First-principles data

We ran RPBE on rescaled r2SCAN geometries on a freestanding 1.13 nm thick membrane with (110) surface orientation, made of CoSi2 (cobalt disilicide) [Fm-3m, No. 225] (6 layers of atoms, upper face decorated with ordered nitrogen adatoms (5 nm⁻²), J ∥ [1-10], T = 300 K) (remark: not checked against measurements) and found that its Sharvin conductance per unit width with E_F shifted by -0.2 eV is 8.13 G₀/nm, its Sharvin conductance per unit width with E_F shifted by -0.1 eV is 7.66 G₀/nm, its Sharvin conductance per unit width with E_F shifted by +0.1 eV is 7.24 G₀/nm and its Sharvin conductance per unit width with E_F shifted by +0.2 eV is 7.55 G₀/nm.